Calculated properties

| Compound | Symmetry | System | Theory | Isotropic part of the surface stress tensor (positive for tension) [N/m] |
|---|---|---|---|---|
| As$_2$BaCr$_2$(103) surface | I4/mmm, #139 | Cr-terminated, with As beneath | r2SCAN meta-GGA | 0.5 |
| IrSb2 | P21/c | (100) surface, ending in Sb over Ir | r2SCAN meta-GGA | 0.3 |
| PPd$_5$Zn(101) surface | P4/mmm, #123 | terminated by half a plane of Pd, with Pd and Pd beneath | r2SCAN meta-GGA | 1.8 |
| Hf$_2$N$_2$O(100) surface | I4/mmm, #139 | Hf2N2O-terminated, with Hf2N2O beneath | r2SCAN meta-GGA | 1.9 |
| B$_2$Rh$_5$Sc$_2$Ti(311) surface | P4/mbm, #127 | terminated by half a plane of Rh, with ScRhB beneath | r2SCAN meta-GGA | 2.1 |
| zircon-type BNbO$_4$(112) surface | - | O-terminated, with O and NbB beneath | r2SCAN meta-GGA | 2.7 |
| Mg$_2$Rh$_3$Te(0001) surface | P$\bar{3}$m1, #164 | terminated by half a plane of Te, with Rh beneath | r2SCAN meta-GGA | 1.4 |
| NaP$_2$S$_6$Yb(100) surface | P$\bar{1}$, #2 | Na-terminated, with S beneath | r2SCAN+rVV10 | 0.1 |
| HfN$_4$Y$_3$(201) surface | Cmmm, #65 | N-terminated, with Y$_3$HfN$_2$ beneath | r2SCAN meta-GGA | 2.6 |
| Au$_3$Ga$_4$Sr(001) surface | P4/mmm, #123 | terminated by half a plane of Sr, with Au beneath | r2SCAN meta-GGA | -1.2 |
| CuF$_6$Nb(110) surface | Fm$\bar{3}$m, #225 | terminated by 2 F, with CuNbF$_2$ beneath | r2SCAN meta-GGA | 0.7 |
| B$_4$Nb$_3$(001) surface | Immm, #71 | Nb-terminated, with B beneath | r2SCAN meta-GGA | 4.7 |
| L21 InPd$_2$Sc(111) surface | - | terminated by half a plane of In, with Pd beneath | r2SCAN meta-GGA | 1.0 |
| ReAl12 | Im-3 | (211) surface, ending in half a plane of Al over Al | r2SCAN meta-GGA | 1.0 |
| TaNbC2 | R-3m | (10-11) surface, ending in half a plane of Nb over C | r2SCAN meta-GGA | 0.7 |
| Co3Pt5 | P4/mmm | (100) surface, ending in half a plane of Co2Pt2 over CoPt3 | r2SCAN meta-GGA | 3.2 |
| rocksalt lead telluride(111) surface | Fm$\bar{3}$m, #225 | terminated by half a plane of Te, with Pb beneath | r2SCAN+rVV10 | 0.3 |
| NaInI4 | P21/c | (001) surface, ending in I over I and Na | r2SCAN+rVV10 | 0.0 |
| Mg$_2$Ni$_3$P(0001) surface | R$\bar{3}$m, #166 | terminated by half a plane of P, with Mg beneath | r2SCAN meta-GGA | 2.0 |
| V3SiC | Cmcm | (010) surface, ending in half a plane of Si over 2 V | r2SCAN meta-GGA | 1.6 |
| Ba$_2$GaInO$_5$(130) surface | Imma, #74 | terminated by half a plane of Ga, with O beneath | r2SCAN meta-GGA | 0.2 |
| K$_4$P$_2$S$_6$·4H$_2$O(011) surface | P2$_1$/c, #14 | H-terminated, with O beneath | r2SCAN meta-GGA | 0.2 |
| Ca$_{10}$Pt$_7$Si$_3$(10$\bar{1}$1) surface | P6$_3$/mcm, #193 | terminated by half a plane of Pt, with Si, Ca, CaPt, Ca, Ca, Ca, Pt, PtSi, Pt, Ca, Ca, Ca, CaPt, Ca, Si, 2 Pt and Si beneath | r2SCAN meta-GGA | 0.5 |
| L21 Ag$_2$InTb(100) surface | - | terminated by half a plane of Ag, with TbIn beneath | r2SCAN meta-GGA | 1.0 |
| perovskite calcium iridate(100) surface | - | terminated by 2 O, with Ca beneath | r2SCAN meta-GGA | 2.2 |
| Ir$_3$ScSi$_7$(10$\bar{1}$1) surface | R$\bar{3}$c, #167 | terminated by half a plane of IrSi, with Si, Si, IrSi and Sc beneath | r2SCAN meta-GGA | 1.4 |
| Au$_2$Ge$_2$Sr(001) surface | I4/mmm, #139 | terminated by half a plane of Sr, with Ge beneath | r2SCAN meta-GGA | 0.1 |
| Sr3In5 | Cmcm | (010) surface, ending in 2 Sr over 2 In | r2SCAN meta-GGA | 0.6 |
| SiTe$_2$ (silicon ditelluride) | Ibam, #72 | (010)-oriented surface, Te-terminated, with Si beneath | r2SCAN+rVV10 | 0.0 |
| CoPd(010) surface | Cmcm, #63 | Pd-terminated, with Co beneath | r2SCAN meta-GGA | 0.4 |
| GaTb(110) surface | Cmcm, #63 | Tb-terminated, with Ga beneath | r2SCAN meta-GGA | 0.1 |
| Zr2Ag | I4/mmm | (103) surface, ending in Zr2Ag over Zr2Ag | r2SCAN meta-GGA | 1.7 |